DFT results

- ZnO (P63mc) with P on 2.78% of the Zn sites (1.2×10²¹ cm⁻³), periodic array of neutral dopants, at the undoped r2SCAN lattice, site symmetry m, no spin-orbit coupling: r²SCAN (remark: the same calculation in HSE06 missed its lab check; another form is close in energy, and other methods may prefer it) ΔEBM (pristine host, rigid-band model, equal electron density) 1.353 eV, rigid-band conductivity effective mass of the pure host at the same free-electron density 0.470 m0, unscreened free-carrier plasma energy from rigid filling of the undoped host's conduction bands to the same electron concentration 1.86 eV
- crystalline ZnTe (F-43m) containing 6.25 I_Te impurities per hundred Te sites (1.1×10²¹ cm⁻³), neutral dopant repeated periodically, cell clamped at the dopant-free r2SCAN+rVV10 lattice, SO coupling ignored: LAK on r2SCAN geometries (remark: the same calculation in HSE06 missed its lab check; the sampled k-points may miss some valleys) absorption-edge upshift ΔE (undoped host + jellium, same electron concentration n) 0.624 eV, optical effective mass for the same electron doping modelled by a uniform neutralising background instead of dopants 0.290 m0, unscreened ħω_p (undoped host, same electron count, jellium background) 2.30 eV
- Br-substituted ZnSe (F-43m, 1.56% Br occupancy on the Se site, 3.4×10²⁰ cm⁻³), neutral dopants in a periodic supercell, undoped r2SCAN lattice parameters, without SOC: LAK on r2SCAN geometries (remark: the same calculation in HSE06 missed its lab check) ΔEBM (pristine host, rigid-band model, equal electron density) 0.876 eV, rigid-band conductivity effective mass of the pure host at the same free-electron density 0.312 m0, unscreened free-carrier plasma energy from rigid filling of the undoped host's conduction bands to the same electron concentration 1.23 eV
- bulk InN (P63mc) in which tellurium occupies 6.25% of the nitrogen positions (impurity density 2.0×10²¹ cm⁻³), neutral dopants in a periodic supercell, undoped r2SCAN lattice parameters, without SOC: r²SCAN (remark: the same calculation in HSE06 missed its lab check) absorption-edge upshift ΔE (undoped host + jellium, same electron concentration n) 2.300 eV, optical effective mass for the same electron doping modelled by a uniform neutralising background instead of dopants 0.577 m0, unscreened ħω_p (undoped host, same electron count, jellium background) 2.19 eV
- Na-substituted ZnTe (F-43m, 3.12% Na occupancy on the Zn site, 5.6×10²⁰ cm⁻³), neutral dopant repeated periodically, cell clamped at the dopant-free r2SCAN+rVV10 lattice, SO coupling ignored: r²SCAN (remark: the same calculation in HSE06 missed its lab check) shift of the absorption edge to higher energy 0.265 eV, optical effective mass of the valence-band holes 0.572 m0, plasma energy Ep without background dielectric screening 1.16 eV
- 2H-MoTe2 (space group P63/mmc) with Ta replacing 4.17% of the Mo atoms (5.4×10²⁰ cm⁻³), bulk layered host at its undoped r2SCAN+rVV10 lattice constants, regularly spaced neutral dopants, without spin-orbit effects: TASK on r2SCAN+rVV10 geometries (remark: the same calculation in HSE06 missed its lab check; the sampled k-points may miss some valleys) shift of the absorption edge to higher energy 0.048 eV
- CdTe (F-43m) with Br on 6.25% of the Te sites (9.0×10²⁰ cm⁻³), periodic array of neutral dopants, at the undoped r2SCAN+rVV10 lattice, no spin-orbit coupling: r²SCAN (remark: the same calculation in HSE06 missed its lab check; the sampled k-points may miss some valleys) absorption-edge upshift ΔE (undoped host + jellium, same electron concentration n) 1.258 eV, optical effective mass for the same electron doping modelled by a uniform neutralising background instead of dopants 0.367 m0, unscreened ħω_p (undoped host, same electron count, jellium background) 1.84 eV
- CdTe (F-43m) with I on 3.12% of the Te sites (4.5×10²⁰ cm⁻³), periodic array of neutral dopants, at the undoped r2SCAN+rVV10 lattice, no spin-orbit coupling: TASK on r2SCAN geometries (remark: the same calculation in HSE06 missed its lab check; the sampled k-points may miss some valleys) absorption-edge upshift ΔE (undoped host + jellium, same electron concentration n) 0.965 eV, optical effective mass for the same electron doping modelled by a uniform neutralising background instead of dopants 0.394 m0, unscreened ħω_p (undoped host, same electron count, jellium background) 1.26 eV
- γ-InSe (R3m) with 6.25 at.% of the In sublattice occupied by Si (1.1×10^21 cm^-3), bulk layered crystal, periodic neutral dopants, site beside 3 Se and 1 In (upper half of its layer, along z), undoped r2SCAN+rVV10 lattice, site symmetry 3m, no SOC: HSE06 on r2SCAN+rVV10 geometries (remark: this method missed its lab check; another form is close in energy, and other methods may prefer it; the sampled k-points may miss some valleys) absorption-edge upshift ΔE (undoped host + jellium, same electron concentration n) 0.990 eV, optical effective mass for the same electron doping modelled by a uniform neutralising background instead of dopants 0.381 m0, unscreened ħω_p (undoped host, same electron count, jellium background) 1.96 eV